crystal; space group; case; functional; remark; result
Sc2BiSbTe6; #6; -; rVV10; -; B0 34 GPa
Nb3CN2; #189; -; DFT-r2SCAN; -; average DOS within approximately ±0.2 eV of the Fermi level 0.432 states/eV per atom
Y4CuSeS2; #10; Te(Se), 1 in 4; HISS; -; average DOS within approximately ±0.4 eV of the Fermi level 0.425 states/eV per atom
cadmium tin zinc oxide CdSnZn2O4; #6; Ag(Cd), 1 in 4; DFT (LDA); -; "calculated max. energy gap near EF 0.452 eV; calculated energy gap between occupied and unoccupied states 0.000 eV"
WSSe; Pm; sheet, 2 layers; HISS; -; effective mass of electrons 0.34 m_e
ordered K1.5Na1.5Bi(11-20) surface; #156; 8.4 Å film; DFT-r2SCAN; -; conduction band minimum below the vacuum level 2.50 eV
intermetallic NbWMo4(100) surface; #35; 4.7 Å film; rev-vdW-DF2; -; workfunction 4.17 eV
ordered Ga0.25Al0.75As; #8; neutral Al(As) (site 1 of 8), 32-atom cell; DFT-r2SCAN; doubtful; "total spin moment per cell 0.222 μB; max. atomic spin moment ms 0.032 μB"